Computed values

An In atom (bonded to 6 O; 3.96 Å from the defect) at an O vacancy (charge 0; the missing O was bonded to 2 Ga and 1 Zn; nearest metals Ga at 1.6 Å, Ga at 1.6 Å, Zn at 2.0 Å, Zn at 3.8 Å and In at 3.8 Å) in amorphous InGaZnO4 was studied in HSE06 on r2SCAN geometries (remark: such values missed their lab check, which had only other elements; a learned potential made the glass), where its quadrupole coupling constant C_Q of ¹¹⁵In equals -274 MHz.